Computed values

orthorhombic GdNiSn (Pnma, #62)
functional: r²SCAN
ε$_1$ at 633 nm: 3.7
dielectric loss factor ε″ at 633 nm wavelength: 16

monoclinic Hf$_2$N$_6$ScTi$_3$ (C2/m, #12)
functional: r²SCAN
ε$_1$ at 633 nm: -8.4
dielectric loss factor ε″ at 633 nm wavelength: 3.5

HfRuPtGa (I-4m2)
functional: r²SCAN
ε$_1$ at 633 nm: 14
dielectric loss factor ε″ at 633 nm wavelength: 18

tetragonal Rh$_9$V$_2$W (P4/mmm, #123)
functional: r²SCAN
ε$_1$ at 633 nm: -0.50
dielectric loss factor ε″ at 633 nm wavelength: 62

trigonal Bi$_3$SeTe$_2$ (P$\bar{3}$m1, #164)
functional: r2SCAN+rVV10
ε$_1$ at 633 nm: 19
dielectric loss factor ε″ at 633 nm wavelength: 40

tetragonal CaNbRh (P4/nmm, #129)
functional: r2SCAN+rVV10
ε$_1$ at 633 nm: 1.3
dielectric loss factor ε″ at 633 nm wavelength: 29

orthorhombic Mn$_5$MoTa$_6$ (Cmmm, #65)
functional: r²SCAN
ε$_1$ at 633 nm: 19
dielectric loss factor ε″ at 633 nm wavelength: 35

tetragonal Co$_3$NiPt$_4$ (I4/mmm, #139)
functional: r²SCAN
ε$_1$ at 633 nm: -8.0
dielectric loss factor ε″ at 633 nm wavelength: 32